Calculated properties

crystal  space group  system  theory  remark  result
tetragonal CuAl2  I4/mcm  Nb on the Cu site (NbCu)  optB86b-vdW on r2SCAN geometries  not checked against measurements  solution energy (against bulk Nb and bulk Cu) 1.67 eV
aqueous acid hydrolysis with H3O⁺ of the Hf–O bond of Hf(OSiH3)2(OH)–OSiH3 (cluster model of Hf silicate)  -  1 M etchant, +3 explicit H2O, hydrolytic cleavage  ωB97M-V/SMD//B3LYP-D4  this method missed its lab check; the change with temperature is unreliable; the metal has fewer neighbors than in many solids, so may react far more easily than its film; the metal may hold too few waters; ωB97M-V's barriers on metals are below measured ones; forms with a further bridge, which can be much lower, were left out  Gibbs energy barrier at 80 °C (largest rise from the reactants or any minimum reached first) 57.6 kJ/mol; log10 of the Eyring rate per bond in s⁻¹ (80 °C, 1 mol/L of etchant) 4.3; Gibbs energy barrier at 160 °C (largest rise from the reactants or any minimum reached first) 59.4 kJ/mol; log10 of the Eyring rate per bond in s⁻¹ (160 °C, 1 mol/L of etchant) 5.8
SiH3N(CH3)2 adsorbed on I-precovered (5.9 nm⁻²) Si-terminated Mo3Si(110)  -  lateral cell area: 1.35 nm²  r2SCAN+rVV10//rev-vdW-DF2  a rough estimate, and no saddle; the path's top lies elsewhere  energy to press the molecule through the layer, relative to the gas 1.00 eV
gaseous SiF3(OPh)  -  name: trifluoro(phenoxy)silane  G0W0@ωB97X-D3(BJ)//ωB97X-D3(BJ)  -  binding energy of occupied level 19 (counted from the highest, with levels of like energy grouped) 19.9 eV
adsorbate-free (100) surface of Si0.5Ge0.5 with p(2×2)-ordered tilted dimers  -  C atom (in C4H10AlO; bonded to 3 H and C; one of 2 alike) of reacted AlMe2(OiPr) (split into C4H10AlO (on Ge and Si) and CH3 (on Si)), adsorbed at a surface density of 0.82 × 10¹⁴ per cm²  r2SCAN ΔSCF on r2SCAN+rVV10 geometries  not checked against measurements; one random arrangement of the alloy; other products may be lower  core-level C 1s binding-energy shift (relative to C bonded to 3 H and C in gaseous AlMe2(OiPr)) 0.07 eV; initial-state part of the C 1s shift (relative to C bonded to 3 H and C in gaseous AlMe2(OiPr)) 1.62 eV; final-state (screening) part of the C 1s shift (relative to C bonded to 3 H and C in gaseous AlMe2(OiPr)) -1.55 eV
OH-terminated α-cristobalite SiO2(101) with 4.9 single Si-OH groups per nm²  -  band of the O-H stretch of weakly hydrogen-bonded OH bonded to Si (the higher in wavenumber of 2 such; 2 modes per cell) at the reacting site after the step O-H* + HfCp2Me2 → O-Hf(C5H5)2Me* + CH4, A_cell = 1.6 nm²  r2SCAN+rVV10  such values missed their lab check in r2SCAN+rVV10; the product may have lower forms; rough for a hydrogen-bonded group  anharmonic wavenumber (Morse estimate) 3524 cm-1
first transition state in the aqueous cleavage of the Si-H bond of Si(SiH3)2(OH)-H (a cluster model of silicon) by water (helped by H3PO4)  -  3 further explicit waters, etchant at 1 mol/L, associative path; at this point: Si-O forms and 2 H transfers  ωB97M-V/SMD//B3LYP-D4  -  Si-H Wiberg bond order (bond to the leaving group) 0.77; intrinsic atomic orbital charge on the central Si 0.73 e; intrinsic atomic orbital charge on the leaving H -0.26 e; Si-O Wiberg bond order (forming bond) 0.47
H-passivated Si(100)-2×1 surface made up of H–Si–Si–H dimers  -  band of the O-C stretch of CH3 bonded to O (mixed with the C-C stretch of CH2 bonded to C and Si; 3 modes per cell) at the reacting site after the step Si-H* + Si(nPr)(OMe)3 → Si-Si(nPr)(OMe)2* + MeOH, A_cell = 1.2 nm²  r2SCAN+rVV10  the product may have lower forms  mean length of the stretching bonds 1.421 Å; Cartesian force constant between the bond's two atoms (along the bond) 20.5 eV/Å²; share of the named motion in the band 52 %
β-Si3N4(0001) with 6.0 NH2 and 6.0 NH per nm²  -  those unreacted N-H bonds that were held in place (23 per cell) around the step N-H* + SiMe3Cl → N-SiMe3* + HCl, 1.5 nm² cell  finite-field PBEsol  not checked against measurements; each bond is taken as a local mode  summed infrared intensity of their stretches (before the step, field normal to the surface) 241 km/mol
interstitial W atom in organosilicate glass (SiCOH) with 25% CH2 bridges  -  total charge +1, EF halfway between the band edges, sample mean over cells with the metal at each cell's lowest-energy site  r²SCAN  not checked against measurements; the glass is a bond-switching model  solution energy (against bulk W) 5.68 eV; solution energy (against a free W atom) -2.25 eV
wurtzite ZnO doped with La (12.5% of cation sites), charge-compensated by cation vacancies (6.25% of cation sites)  -  zero pressure, single Zn39La6O48 SQS realization, uniform (no nucleation or domain walls) switching through the layered hexagonal structure  r2SCAN+rVV10  this method missed its lab check; real films switch at far lower fields  intrinsic coercive field from the path's steepest slope (forward) 17.7 MV/cm; intrinsic coercive field from the path's steepest slope (backward) 14.7 MV/cm
zinc-blende GaAs  F-43m  As on Ga's site next to a vacancy of Ga, charge -2, spin 1/2, about Cs symmetry, nucleus: Ga with 4 As at 2.45 to 2.46 Å, 10.23 Å from the atom with the most spin, mean of 2 alike  HSE  the isotropic part lacks core polarization  isotropic ⁶⁹Ga hyperfine coupling a 49.4 MHz; axial ⁶⁹Ga hyperfine coupling b (A∥ = a + 2b) 1.32 MHz